Calculated properties

InAl3PAs3 in Pm, -1.6% uniaxial strain along [001] by PBEsol → maximum first-shell bond length around aluminum 2.477 Å, strain averaged over the two transverse directions 0.432 %